Simulation summary

When scandium-doped zinc blende GaN, 50 at.% on the cation sublattice (zero external stress, random alloy modelled by one Ga24Sc24N48 SQS) is calculated with HSE06 on r2SCAN+rVV10 geometries (remark: not checked against measurements), the highest filled level relative to the wurtzite phase's (aligned at the anions) is -0.20 eV and the lowest empty level relative to the wurtzite phase's (aligned at the anions) is 0.13 eV.

We ran HSE06 on r2SCAN+rVV10 geometries on layered hexagonal GaN (layers constrained to be planar) doped with 6.25% Mg on the cation sublattice and charge-compensated by 2.08% vacancies on the N sublattice (zero external stress, random alloy modelled by one Ga45Mg3N47 SQS) (remark: not checked against measurements) and found that its highest filled level relative to the wurtzite phase's (aligned at the anions) is 0.51 eV and its lowest empty level relative to the wurtzite phase's (aligned at the anions) is 0.24 eV.

When zinc blende AlN with B on 20.8% of the cation sites (stress-free, one quasi-random Al38B10N48 cell) is calculated with HSE06 on r2SCAN+rVV10 geometries (remark: not checked against measurements), the highest filled level relative to the wurtzite phase's (aligned at the anions) is 0.14 eV and the lowest empty level relative to the wurtzite phase's (aligned at the anions) is -1.58 eV.

We ran HSE06 on r2SCAN+rVV10 geometries on layered hexagonal (held flat) AlN with B on 16.7% of the cation sites and Y on 16.7% of the cation sites (stress-free, one quasi-random Al32B8Y8N48 cell) (remark: not checked against measurements) and found that its highest filled level relative to the wurtzite phase's (aligned at the anions) is 0.24 eV and its lowest empty level relative to the wurtzite phase's (aligned at the anions) is -0.14 eV.

We ran HSE06 on r2SCAN+rVV10 geometries on GaN:Sb (8.33 cat%), layered hexagonal structure with the layers fixed flat (zero external stress, random alloy modelled by one Ga44Sb4N48 SQS) (remark: not checked against measurements) and found that its highest filled level relative to the wurtzite phase's (aligned at the anions) is 0.13 eV and its lowest empty level relative to the wurtzite phase's (aligned at the anions) is 0.03 eV.

We ran HSE06 on r2SCAN+rVV10 geometries on zinc-blende Al0.75Sc0.25N doped with 12.5% Ca on the cation sublattice and compensated by 4.17% vacancies on the N sublattice (zero external stress, random alloy modelled by one Al30Sc12Ca6N46 SQS) (remark: not checked against measurements) and found that its highest filled level relative to the wurtzite phase's (aligned at the anions) is -0.11 eV and its lowest empty level relative to the wurtzite phase's (aligned at the anions) is 0.25 eV.

We ran HSE06 on r2SCAN+rVV10 geometries on zinc blende AlN with Yb on 8.33% of the cation sites (stress-free, one quasi-random Al44Yb4N48 cell) (remark: not checked against measurements; 4f levels left out) and found that its highest filled level relative to the wurtzite phase's (aligned at the anions) is -0.13 eV and its lowest empty level relative to the wurtzite phase's (aligned at the anions) is -0.95 eV.

When Li+Sc co-substituted rocksalt ZnO (cation-site fractions: 25% Li, 25% Sc) (zero external stress, random alloy modelled by one Zn24Li12Sc12O48 SQS) is calculated with HSE06 on r2SCAN+rVV10 geometries (remark: not checked against measurements), the highest filled level relative to the wurtzite phase's (aligned at the anions) is -0.58 eV and the lowest empty level relative to the wurtzite phase's (aligned at the anions) is 0.73 eV.

When zinc-blende Al0.67Sc0.33N doped with 12.5% Zn on the cation sublattice and compensated by 4.17% vacancies on the N sublattice (zero external stress, random alloy modelled by one Al26Sc16Zn6N46 SQS) is calculated with HSE06 on r2SCAN+rVV10 geometries (remark: not checked against measurements), the highest filled level relative to the wurtzite phase's (aligned at the anions) is -0.20 eV and the lowest empty level relative to the wurtzite phase's (aligned at the anions) is -0.79 eV.

When sphalerite-structure GaN:(Zn,Si) with 12.5 at.% Zn and 12.5 at.% Si relative to all cations (zero external stress, random alloy modelled by one Ga36Zn6Si6N48 SQS) is calculated with HSE06 on r2SCAN+rVV10 geometries (remark: not checked against measurements), the highest filled level relative to the wurtzite phase's (aligned at the anions) is -0.31 eV and the lowest empty level relative to the wurtzite phase's (aligned at the anions) is -0.10 eV.

We ran HSE06 on r2SCAN+rVV10 geometries on zinc-blende Al0.67Sc0.33N doped with 6.25% Ca on the cation sublattice and compensated by 2.08% vacancies on the N sublattice (zero external stress, random alloy modelled by one Al29Sc16Ca3N47 SQS) (remark: not checked against measurements) and found that its highest filled level relative to the wurtzite phase's (aligned at the anions) is 0.09 eV and its lowest empty level relative to the wurtzite phase's (aligned at the anions) is -0.93 eV.

We ran HSE06 on r2SCAN+rVV10 geometries on scandium-doped zinc blende GaN, 16.7 at.% on the cation sublattice (zero external stress, random alloy modelled by one Ga40Sc8N48 SQS) (remark: not checked against measurements) and found that its highest filled level relative to the wurtzite phase's (aligned at the anions) is -0.08 eV and its lowest empty level relative to the wurtzite phase's (aligned at the anions) is -0.22 eV.

We ran HSE06 on r2SCAN+rVV10 geometries on lutetium-doped zinc blende Al0.67Sc0.33N, 12.5 at.% on the cation sublattice (zero external stress, random alloy modelled by one Al26Sc16Lu6N48 SQS) (remark: not checked against measurements) and found that its highest filled level relative to the wurtzite phase's (aligned at the anions) is -0.17 eV and its lowest empty level relative to the wurtzite phase's (aligned at the anions) is -0.73 eV.

When zinc-blende Al0.67Sc0.33N doped with 18.8% Be on the cation sublattice and compensated by 6.25% vacancies on the N sublattice (zero external stress, random alloy modelled by one Al23Sc16Be9N45 SQS) is calculated with HSE06 on r2SCAN+rVV10 geometries (remark: not checked against measurements), the highest filled level relative to the wurtzite phase's (aligned at the anions) is -0.18 eV and the lowest empty level relative to the wurtzite phase's (aligned at the anions) is -0.37 eV.

We ran HSE06 on r2SCAN+rVV10 geometries on h-BN-like AlN constrained to flat layers with 25% cation-site Y forming continuous columns along [0001] (fully relaxed Al36Y12N48 supercell) (remark: not checked against measurements) and found that its highest filled level relative to the wurtzite phase's (aligned at the anions) is 1.18 eV and its lowest empty level relative to the wurtzite phase's (aligned at the anions) is -0.60 eV.

When sphalerite-structure GaN:(Zn,Ta) with 4.17 at.% Zn and 2.08 at.% Ta relative to all cations (zero external stress, random alloy modelled by one Ga45Zn2TaN48 SQS) is calculated with HSE06 on r2SCAN+rVV10 geometries (remark: not checked against measurements), the highest filled level relative to the wurtzite phase's (aligned at the anions) is 0.39 eV and the lowest empty level relative to the wurtzite phase's (aligned at the anions) is -0.21 eV.

When zinc blende AlN with Sc on 16.7% of the cation sites (stress-free, one quasi-random Al40Sc8N48 cell) is calculated with HSE06 on r2SCAN+rVV10 geometries (remark: not checked against measurements), the highest filled level relative to the wurtzite phase's (aligned at the anions) is -0.19 eV and the lowest empty level relative to the wurtzite phase's (aligned at the anions) is -0.71 eV.

We ran HSE06 on r2SCAN+rVV10 geometries on NaCl-type AlN with Yb substituting 16.7% of the cations (zero external stress, random alloy modelled by one Al40Yb8N48 SQS) (remark: not checked against measurements; 4f levels left out) and found that its highest filled level relative to the wurtzite phase's (aligned at the anions) is 1.20 eV and its lowest empty level relative to the wurtzite phase's (aligned at the anions) is -0.32 eV.

When layered hexagonal (held flat) AlN with Ca on 25% of the cation sites and Ta on 12.5% of the cation sites (stress-free, one quasi-random Al30Ca12Ta6N48 cell) is calculated with HSE06 on r2SCAN+rVV10 geometries (remark: not checked against measurements), the highest filled level relative to the wurtzite phase's (aligned at the anions) is 0.06 eV and the lowest empty level relative to the wurtzite phase's (aligned at the anions) is -0.87 eV.

When layered hexagonal AlN co-doped with 8.33 cat% B and 8.33 cat% Lu, held flat (zero external stress, random alloy modelled by one Al40B4Lu4N48 SQS) is calculated with HSE06 on r2SCAN+rVV10 geometries (remark: not checked against measurements), the highest filled level relative to the wurtzite phase's (aligned at the anions) is 0.95 eV and the lowest empty level relative to the wurtzite phase's (aligned at the anions) is -0.03 eV.

When Li+Nb co-substituted rocksalt GaN (cation-site fractions: 12.5% Li, 12.5% Nb) (zero external stress, random alloy modelled by one Ga36Li6Nb6N48 SQS) is calculated with HSE06 on r2SCAN+rVV10 geometries (remark: not checked against measurements), the highest filled level relative to the wurtzite phase's (aligned at the anions) is -0.94 eV and the lowest empty level relative to the wurtzite phase's (aligned at the anions) is 0.36 eV.

When sphalerite-structure AlN:(Zn,Zr) with 4.17 at.% Zn and 4.17 at.% Zr relative to all cations (zero external stress, random alloy modelled by one Al44Zn2Zr2N48 SQS) is calculated with HSE06 on r2SCAN+rVV10 geometries (remark: not checked against measurements), the highest filled level relative to the wurtzite phase's (aligned at the anions) is 0.63 eV and the lowest empty level relative to the wurtzite phase's (aligned at the anions) is -1.03 eV.

We ran HSE06 on r2SCAN+rVV10 geometries on Zn+Hf co-substituted rocksalt AlN (cation-site fractions: 16.7% Zn, 16.7% Hf) (zero external stress, random alloy modelled by one Al32Zn8Hf8N48 SQS) (remark: not checked against measurements) and found that its highest filled level relative to the wurtzite phase's (aligned at the anions) is 0.15 eV and its lowest empty level relative to the wurtzite phase's (aligned at the anions) is -0.24 eV.

We ran HSE06 on r2SCAN+rVV10 geometries on lanthanum-doped zinc blende Al0.83Sc0.17N, 4.17 at.% on the cation sublattice (zero external stress, random alloy modelled by one Al38Sc8La2N48 SQS) (remark: not checked against measurements) and found that its highest filled level relative to the wurtzite phase's (aligned at the anions) is -0.07 eV and its lowest empty level relative to the wurtzite phase's (aligned at the anions) is -0.75 eV.